Compound; Theory; Remark; Bond dissociation energy at 0 K [eV]
gas-phase dissociation AlMe2(SiMe3) → AlMe(SiMe3) + CH3; r2SCAN-D4//ωB97X-D3(BJ); not checked against measurements; 3.14
gas-phase dissociation InMe(SMe) → InMe + SMe; ωB97M-V//ωB97X-D3(BJ); not checked against measurements; 1.55